Calculated properties

HSE06-D3(BJ)//r2SCAN+rVV10 gives the etch step (*O)SiF3 + CH2F2(g) → *OCH2F + SiF4(g) (CH2F2 breaking the last Si-O back bond; once the site has reacted with 2 HF) on a-SiO2 surface with OH coverage of 4.1 nm⁻² (reacting Si initially has nearest neighbors F at 1.56, 1.57 and 1.57 Å and O at 1.60 Å and loses its bond to the one at 1.60 Å, 1.45 nm² cell) (remark: r2SCAN+rVV10 missed its lab check on barriers; one patch of a glass that a learned potential made; one site of one small amorphous model; the surface is metastable, as it has a lower form) an activation energy Ea with respect to the adsorbed reactant state of 2.21 eV, a ΔETS vs. isolated reactants of 1.93 eV, a reverse barrier from the adsorbed products of 2.08 eV and an overall reaction barrier, taken as the greatest climb from any state to a later one on the energy profile including desorption of 2.21 eV.

rev-vdW-DF2//r2SCAN+rVV10 predicts that the reaction H* + H* → H2(g) (recombinative desorption) at two neighbouring rebonded atoms at a step's foot (Si-H and Ge-H) on otherwise adsorbate-free Si(001)-(2×1) slab containing rebonded SB steps (4.73 nm² supercell) (remark: r2SCAN+rVV10 missed its lab check on barriers; a structure isn't fully relaxed; the steps were kept buckled, though a level form with spins is lower in some methods) has a forward reaction barrier, Ea,fwd of 1.58 eV and a reverse barrier from the adsorbed products of 0.21 eV.

optB88-vdW//r2SCAN+rVV10 gives the reaction C2H5O* + H2O → EtOH + OH* at a full inhibitor layer of ethanol (bound by EtOH + OH* → C2H5O* + H2O; 5.4 per nm²) on a-Al2O3 with a surface OH coverage of 7.2 per nm² (surface cell area 1.11 nm²) (remark: r2SCAN+rVV10 missed its lab check on layers' densities and losses; one patch of a glass that a learned potential made; the reference surface relaxed to a lower form; the slab has a lower form) a reaction barrier from the adsorbed state of 0.86 eV, a saddle-point energy relative to the isolated reactants of 0.03 eV, an energy of the adsorbed products relative to the separated reactants of -0.12 eV, an overall reaction energy, separated reactants to separated products of 0.25 eV and a byproduct desorption energy, E_des of 0.37 eV.

HSE06-D3(BJ)//r2SCAN+rVV10 gives the reaction SiHCl3(g) → SiCl3* + H* (dissociative adsorption) at two neighbouring rebonded atoms at a step's foot (bare Si and bare Si) on clean Si(001)-2×1 with rebonded SB steps (4.73 nm² cell) (remark: r2SCAN+rVV10 missed its lab check on barriers; a structure isn't fully relaxed; the steps were kept buckled, though a level form with spins is lower in some methods) an energy barrier measured from the adsorbed state of 0.13 eV, an energy of the transition state above the separated reactants of -0.53 eV, a backward reaction barrier of 2.32 eV and an overall reaction barrier, maximum energy rise from any state to a subsequent state of 0.13 eV.

ωB97M-V//r2SCAN+rVV10 predicts that the ligand transfer F* + GeCl4 → Cl* + GeFCl3, which hands Cl to a top Al atom (originally bonded to 5 F) on α-AlF3(01-12) (CN = 5 site) (1.92 nm² supercell) (remark: r2SCAN+rVV10 missed its lab check on barriers; a lower path may exist) has an energy barrier from the adsorbed state of 0.51 eV, a ΔETS (relative to the separated reactants) of -0.20 eV and a reverse barrier from the adsorbed products of 0.18 eV.

rev-vdW-DF2//r2SCAN+rVV10 gives the reaction Hf(NMe2)4 → Hf(NMe2)3* + NMe2* (dissociative adsorption) on bare GaN(10-10) surface (0.99 nm² supercell) (remark: r2SCAN+rVV10 missed its lab check on barriers; a higher saddle may lie on the way; crowded by its periodic images; other bonds change too) an energy barrier measured from the adsorbed state of 0.56 eV, an energy of the transition state above the separated reactants of -3.53 eV and a backward reaction barrier of 0.22 eV.

rev-vdW-DF2 on r2SCAN+rVV10 geometries gives the reaction Hf-O + H2O → Hf-OH + H-O of one molecule with one Hf-O bond in vitreous HfSiO4 (at a representative 1.98 Å Hf–O bond, with the attacked Hf coordinated by 6 O, and the leaving O by 1 Si and 1 Hf at 134° to that bond) (remark: barely checked against measurements; a learned potential made the glass; other bonds change too; probably about 0.2 eV too low, to judge by coupled cluster on molecules; the search is unsure in glasses with a metal; includes the molecule's move from another atom, where it may react more easily; the attacked bond doesn't fully break) a barrier to reaction from the molecule's energetically most favourable state beside the bond of 1.59 eV.

optB88-vdW//r2SCAN+rVV10 predicts that the reaction Mo(NMe2)4 → Mo(NMe2)3* + NMe2* (Mo(NMe2)4 = tetrakis(dimethylamido)molybdenum) on bare W(110) (1.13 nm² cell) (remark: r2SCAN+rVV10 missed its lab check on barriers; a higher saddle may lie on the way; a lower, reacted state exists; other bonds change too; the adsorbed molecule has a nearly broken bond) has a reaction barrier from the adsorbed state of 0.04 eV.

r2SCAN+rVV10 gives the reaction Ru(tmm)(CO)2* + H2 → Ru(tmm)(CO)2(H2) (which leaves the surface) on amorphous Si3N4 with 4.3 NH2 and 4.3 NH per nm², carrying the product of Ru(tmm)(CO)3 → Ru(tmm)(CO)2* + CO (surface cell area 1.16 nm²) (remark: not checked against measurements; a higher saddle may lie on the way; its edge-sharing tetrahedra may be unusually reactive; one patch of a glass that a learned potential made; the slab has a lower form) a reaction barrier from the adsorbed state of 0.99 eV and a saddle-point energy relative to the isolated reactants of 0.90 eV.

ωB97M-V//r2SCAN+rVV10 predicts that the reaction ZrCl4 → ZrCl3* + Cl* on amorphous HfO2 with 6.7 OH per nm² (1.19 nm² cell) (remark: r2SCAN+rVV10 missed its lab check on barriers; includes a surface proton's move; one patch of a glass that a learned potential made) has a reaction barrier from the adsorbed state of 0.92 eV.

RPBE//r2SCAN+rVV10 predicts that the etch step *Ti + *OH + HCl(g) → *Ti-Cl + H2O(g) (HCl turning OH into H2O; once the site has reacted with 1 HCl) on bare anatase TiO2(101) (1.16 nm² cell) (remark: not checked against measurements; the barrier may be largely the molecule's release from another site) has an energy barrier from the adsorbed state of 0.49 eV, a ΔETS (relative to the separated reactants) of 0.38 eV, a reverse barrier from the adsorbed products of 0.48 eV and an effective barrier including desorption, defined as the largest rise from any state to a later state of 0.49 eV.

r2SCAN on r2SCAN+rVV10 geometries predicts that the reaction Zr-O + NH3 → Zr-NH2 + H-O of one molecule with one Zr-O bond in vitreous ZrO2 (breaking one 2.03 Å bond, chosen for its low saddle-point energy, between an attacked Zr with 7 O ligands and a leaving O linking 3 Zr at 106° and 110° to the bond) (remark: barely checked against measurements; a learned potential made the glass; other bonds change too; probably about 0.2 eV too low, to judge by coupled cluster on molecules; the search is unsure in glasses with a metal; includes the molecule's move from another atom, where it may react more easily; the attacked bond doesn't fully break) has a barrier to reaction from the molecule's energetically most favourable state beside the bond of 0.58 eV.

r2SCAN+rVV10 predicts that the reaction HfCp(OMe)3 → Hf(C5H5)(OMe)2* + OMe* (HfCp(OMe)3 = (cyclopentadienyl)trimethoxohafnium) on bare Ru(0001) (1.01 nm² cell) (remark: this method missed its lab check on barriers) has a reaction barrier from the adsorbed state of 0.57 eV and a saddle-point energy relative to the isolated reactants of -2.44 eV.

r2SCAN+rVV10 gives the reaction SbH3(g) → SbH2* + H* (dissociative adsorption) at two bonded surface atoms (bare Ge and bare Ge) on otherwise H-covered Ge(110) (1.36 nm² cell) (remark: this method missed its lab check on barriers) an energy barrier measured from the adsorbed state of 0.55 eV, an energy of the transition state above the separated reactants of -0.14 eV and a backward reaction barrier of 1.94 eV.

r2SCAN on r2SCAN+rVV10 geometries gives the reaction Si-Si + H2O → Si-OH + H-Si of one molecule with one Si-Si bond in hydrogenated amorphous silicon (a-Si:H) containing 10% hydrogen (H12Si108 supercell) (representative site, bond length 2.35 Å, first shell of attacked Si: 4 Si, first shell of leaving Si: 4 Si at 98°, 100°, 102° to the bond) (remark: barely checked against measurements; a learned potential made the glass; other bonds change too; probably about 0.2 eV too low, to judge by coupled cluster on molecules; the highest of 3 saddles) a barrier to reaction from the molecule's energetically most favourable state beside the bond of 0.90 eV.

r2SCAN+rVV10 gives the reaction Si-O + H2 → Si-H + H-O of one molecule with one Si-O bond in a-SiOC (9 at.% C, H-free, Si42C10O64 supercell) (at the bond site of the lowest-energy saddle point identified) (remark: barely checked against measurements; the glass is a bond-switching model; probably about 0.2 eV too low, to judge by coupled cluster on molecules) a barrier to reaction from the molecule's energetically most favourable state beside the bond of 1.57 eV.

r2SCAN+rVV10 predicts that the reaction MoO2Cl2 → MoOCl2* + O* (dissociative adsorption) on Mo(110) clean surface (1.12 nm² supercell) (remark: this method missed its lab check on barriers; a lower path may exist; other bonds change too) has an Ea from the start of the path of 0.02 eV, an energy of the transition state above the separated reactants of -4.88 eV and a backward reaction barrier of 0.61 eV.

r2SCAN+rVV10 predicts that the reaction Ca-O + H2O → Ca-OH + H-O of one molecule with one Ca-O bond in amorphous CaMgSi2O6 (at one 2.27 Å bond picked as typical, with the attacked Ca bonded to 6 O, and the leaving O to 1 Si and 2 Ca at angles of 117° and 135° to the bond) (remark: barely checked against measurements; a learned potential made the glass; other bonds change too; probably about 0.2 eV too low, to judge by coupled cluster on molecules; the search is unsure in glasses with a metal; includes the molecule's move from another atom, where it may react more easily; the attacked bond doesn't fully break) has a barrier to reaction from the molecule's energetically most favourable state beside the bond of 1.94 eV.

r2SCAN+rVV10 gives the reaction [C5H4N]* + Ru(PhEt)(Et-chd) → [C5H4N]Ru(PhEt)* + Et-chd (Ru(PhEt)(Et-chd) = (1-ethyl-1,4-cyclohexadiene)(ethylbenzene)ruthenium) at a full inhibitor layer of pyridine (bound by pyridine → C5H4N* + ½ H2; 4.5 per nm²), less one molecule per cell, on bare TiN(100) (1.78 nm² cell) (remark: not checked against measurements; from a constrained structure, not a true saddle; its electronic state is in doubt) a reaction barrier from the adsorbed state of 5.28 eV.

optB88-vdW//r2SCAN+rVV10 predicts that the reaction HBpin → C6H12BO2* + H* (by C-H scission; HBpin = pinacolborane) on clean Cu(111) surface (surface cell area 0.88 nm²) (remark: r2SCAN+rVV10 missed its lab check on barriers) has a reaction barrier from the adsorbed state of 1.53 eV and a saddle-point energy relative to the isolated reactants of 0.93 eV.

optB88-vdW//r2SCAN+rVV10 predicts that the reaction Mo(C6H6)2 → Mo(C6H6)* + C6H6 on model native oxide of Cu: Cu2O(100), bridging OH coverage 5.6 per nm² (surface cell area 1.43 nm²) (remark: r2SCAN+rVV10 missed its lab check on barriers; a higher saddle may lie on the way; a lower path may exist; an unconfirmed saddle; its electronic state is in doubt) has a reaction barrier from the adsorbed state of 1.56 eV.